First-principles data

formula  system  theory  remark  energy change on moving the defect from bulk Al$_{3}$Sc to the boundary (negative if energetically favourable) [eV]
diffusion of the interstitial N along the coincidence interface of Al3Sc(111) with N-terminated WC-type TaN(0001)  matched at 1:4 surface cells, rotated by 0°, TaN strained by -1.6% and -1.6%  RPBE  the same calculation in r2SCAN missed its lab check; an idealized interface  -0.28
diffusion of the pair of substitutional In and a vacancy on Al sites along the Σ3 (112)[1-10] symmetric tilt grain boundary in L12 Al3Sc  -  RPBE  not checked against measurements  -0.36